{"formula": "gaseous MoO2Cl(NH2)", "case": "name: amidochlorodioxomolybdenum", "xc": "ωB97M-V//ωB97X-D3(BJ)", "remark": "a structure keeps a stray imaginary mode", "Mo-centred 4d character of the orbital holding the additional electron in the structurally relaxed anion [%]": 63, "O-centred 2p character of the orbital holding the additional electron in the structurally relaxed anion [%]": 18, "Cl-centred 3p character of the orbital holding the additional electron in the structurally relaxed anion [%]": 8, "share of the attached electron's orbital in the relaxed anion not accounted for by the isolated atoms' occupied shells [%]": 5, "excess-electron orbital RMS radius (optimised anion) [Å]": 1.6}
{"formula": "gaseous Mo(CO)2(NO)", "case": "name: dicarbonyl(nitrosyl)molybdenum", "xc": "ωB97M-V//ωB97X-D3(BJ)", "Mo-centred 4d character of the orbital holding the additional electron in the structurally relaxed anion [%]": 30, "O-centred 2p character of the orbital holding the additional electron in the structurally relaxed anion [%]": 26, "N-centred 2p character of the orbital holding the additional electron in the structurally relaxed anion [%]": 17, "C-centred 2p character of the orbital holding the additional electron in the structurally relaxed anion [%]": 12, "share of the attached electron's orbital in the relaxed anion not accounted for by the isolated atoms' occupied shells [%]": 7, "excess-electron orbital RMS radius (optimised anion) [Å]": 2.1}
{"formula": "gaseous MoO2Cl", "case": "name: chlorodioxomolybdenum", "xc": "ωB97M-V//ωB97X-D3(BJ)", "remark": "a ground state's spin is unsure", "Mo-centred 4d character of the orbital holding the additional electron in the structurally relaxed anion [%]": 64, "O-centred 2p character of the orbital holding the additional electron in the structurally relaxed anion [%]": 20, "Cl-centred 3p character of the orbital holding the additional electron in the structurally relaxed anion [%]": 9, "share of the attached electron's orbital in the relaxed anion not accounted for by the isolated atoms' occupied shells [%]": 6, "excess-electron orbital RMS radius (optimised anion) [Å]": 1.5}